DFT results

cesium hexafluorobromate(V) (R-3), -0.75% strain applied along the [0001] axis; DFT-PBEsol; average lateral strain 0.278 %
stannite copper iron tin sulphide; DFT-PBEsol; density of states within about 0.2 eV of the Fermi energy 0.384 states/eV per atom; spin polarization ratio near the Fermi energy -63.83 %; maximum atom-resolved spin moment 3.013 Bohr magnetons
CdTaO3 (Pm-3m), at the lattice parameters of HgTaO3; vdW-DF (remark: without LO-TO splitting); highest Γ-point phonon frequency 494 1/cm
PbSnCl4, ultrathin sheet, +4% uniaxial strain along the shortest lattice vector; DFT-PBEsol; conduction band minimum below the vacuum level 4.40 eV
hafnium germanate (Cmmm); SevenNet-l3i5 (machine-learned potential) (remark: without LO-TO splitting); highest Γ-point phonon frequency 758 1/cm
Cu2Cd3Sn3O8 (C2); SevenNet-0+D3(BJ) (machine-learned potential) (remark: doubtful: it relaxed to a cell whose proportions differ from the given one's by over 8%); bulk modulus 59 GPa
Hf3Pt (P63/mmc); SevenNet-0 (machine-learned potential); volume per atom 20.0 Å³ per atom
Mg2Cd4Se3Te3 (P3m1); DFT-PBEsol; enthalpy of formation -0.63 eV atom⁻¹
Pb3Sn2Se2Te3 (I4mm), -1.5% uniaxial strain along [110]; DFT (r2SCAN); directional harmonic mean hole mass ⟨1/mh*⟩⁻¹ 0.138 m₀
Ti2SiSn (Pmmm), at the lattice parameters of Ti2SiGe; DFT (LDA); density of states within about 0.2 eV of the Fermi energy 0.602 states/eV per atom
Ga2PAs (P3m1), -3% biaxial strain in the (10-10) plane, other dimensions held; r2SCAN+D3(BJ); strain energy per atom 27.48 meV atom⁻¹; average in-plane normal stress (+ tensile, − compressive) -7.136 GPa
Cd2HgTe3 (P3m1); DFT (LDA); volume per atom 33.7 Å³ per atom
CuAu-type InGaAs2; DFT-PBEsol; unit cell dimension a 4.148 Å; c-axis lattice parameter 5.903 Å; mass density 5.467 g cm⁻³; mean NN distance 2.513 Å
MgSnO3 (I4/mcm); PET-OMat-S+D3(BJ) (machine-learned potential); volume per atom 12.0 Å³ per atom
TaNb4C5 (P-6m2), at the lattice parameters of TaNb4N5; DFT (r2SCAN); density of states within about 0.2 eV of the Fermi energy 0.704 states/eV per atom
CrMn2Ni3P3 (Amm2), (010) biaxial strain, ε = -3%; DFT-PBEsol; volume per atom 10.8 Å³ per atom